Computed values

* TiFe2B4 [Immm]: r2SCAN meta-GGA resistivity–mean free path product along the worst axis 15.1 ×10⁻¹⁶ Ω m², degree of transport spin polarisation -3 %
* Y$_5$Bi$_4$Te [I4/m]: r2SCAN+rVV10 resistivity–mean free path product along the worst axis 37.4 ×10⁻¹⁶ Ω m²
* Ta$_2$Pd$_9$Ga [P4/mmm]: r2SCAN meta-GGA resistivity–mean free path product along the worst axis 41.3 ×10⁻¹⁶ Ω m²
* ZrRhIr$_2$ [P4/mmm]: r2SCAN meta-GGA resistivity–mean free path product along the worst axis 9.24 ×10⁻¹⁶ Ω m²
* Pd2SnSb [P-6m2]: r2SCAN meta-GGA resistivity–mean free path product along the worst axis 13.3 ×10⁻¹⁶ Ω m²
* PdCu$_{14}$Ge [Amm2]: r2SCAN meta-GGA resistivity–mean free path product along the worst axis 11.5 ×10⁻¹⁶ Ω m²
* Ti6ZnAs2 [P-62m]: r2SCAN meta-GGA resistivity–mean free path product along the worst axis 41.5 ×10⁻¹⁶ Ω m²
* LaZrNi$_2$ [P4/mmm]: r2SCAN meta-GGA resistivity–mean free path product along the worst axis 14.1 ×10⁻¹⁶ Ω m²
* TiTa$_2$P [Cmcm]: r2SCAN meta-GGA resistivity–mean free path product along the worst axis 17.4 ×10⁻¹⁶ Ω m²
* CaZnAl3 [I-4m2]: r2SCAN meta-GGA resistivity–mean free path product along the worst axis 50.0 ×10⁻¹⁶ Ω m²
* La$_4$AgIn$_3$ [P4/mmm]: r2SCAN meta-GGA resistivity–mean free path product along the worst axis 24.9 ×10⁻¹⁶ Ω m², degree of transport spin polarisation -5 %
* NiRh3Ge4 [Pm]: r2SCAN meta-GGA resistivity–mean free path product along the worst axis 72.3 ×10⁻¹⁶ Ω m²
* Sc$_5$GaSn$_3$ [P6$_3$/mcm]: r2SCAN meta-GGA resistivity–mean free path product along the worst axis 29.4 ×10⁻¹⁶ Ω m²
* YFe4B4 [P42/n]: r2SCAN meta-GGA resistivity–mean free path product along the worst axis 49.7 ×10⁻¹⁶ Ω m²
* Sc$_5$Ge$_3$S [P6$_3$/mcm]: r2SCAN meta-GGA resistivity–mean free path product along the worst axis 39.6 ×10⁻¹⁶ Ω m²
* La$_5$Ni$_2$In [I4/mcm]: r2SCAN meta-GGA resistivity–mean free path product along the worst axis 28.5 ×10⁻¹⁶ Ω m², degree of transport spin polarisation 3 %
* HoWC$_2$ [Pnma]: r2SCAN meta-GGA resistivity–mean free path product along the worst axis 32.0 ×10⁻¹⁶ Ω m²
* La3AuAl3Sn2 [P-62m]: r2SCAN meta-GGA resistivity–mean free path product along the worst axis 34.9 ×10⁻¹⁶ Ω m²
* RhIrPt$_6$ [P4/mmm]: r2SCAN meta-GGA resistivity–mean free path product along the worst axis 5.10 ×10⁻¹⁶ Ω m²
* Sc3Ru5Si2 [P4/mbm]: r2SCAN meta-GGA resistivity–mean free path product along the worst axis 20.5 ×10⁻¹⁶ Ω m²
* La$_2$Al$_2$Si [Cmcm]: r2SCAN meta-GGA resistivity–mean free path product along the worst axis 68.4 ×10⁻¹⁶ Ω m², degree of transport spin polarisation 27 %
* Au2AgGa [P4/mmm]: r2SCAN meta-GGA resistivity–mean free path product along the worst axis 11.6 ×10⁻¹⁶ Ω m²
* CaIrInGa [Cmc2$_1$]: r2SCAN meta-GGA resistivity–mean free path product along the worst axis 27.8 ×10⁻¹⁶ Ω m²
* Ca$_2$Mg$_2$Zn$_{15}$ [R$\bar{3}$m]: r2SCAN meta-GGA resistivity–mean free path product along the worst axis 15.6 ×10⁻¹⁶ Ω m²
* PtAu2 [I4/mmm]: r2SCAN meta-GGA resistivity–mean free path product along the worst axis 11.5 ×10⁻¹⁶ Ω m²
* Pt2Mo-type MoNi$_2$ [Immm]: r2SCAN meta-GGA resistivity–mean free path product along the worst axis 12.9 ×10⁻¹⁶ Ω m²
* RuIrCu [P4/nmm]: r2SCAN meta-GGA resistivity–mean free path product along the worst axis 12.7 ×10⁻¹⁶ Ω m²
* Y$_2$Ni$_3$PdSi$_4$ [P$\bar{4}$m2]: r2SCAN meta-GGA resistivity–mean free path product along the worst axis 17.4 ×10⁻¹⁶ Ω m²
* BaPtSn$_2$ [Cmcm]: r2SCAN meta-GGA resistivity–mean free path product along the worst axis 36.6 ×10⁻¹⁶ Ω m²
* Sc$_2$PdPt$_9$ [P4/mmm]: r2SCAN meta-GGA resistivity–mean free path product along the worst axis 14.7 ×10⁻¹⁶ Ω m²
* palladium disulfide [Pnnm]: r2SCAN meta-GGA resistivity–mean free path product along the worst axis 18.1 ×10⁻¹⁶ Ω m²
* SrMnNb$_2$N$_4$ [Cmcm]: r2SCAN meta-GGA resistivity–mean free path product along the worst axis 491 ×10⁻¹⁶ Ω m²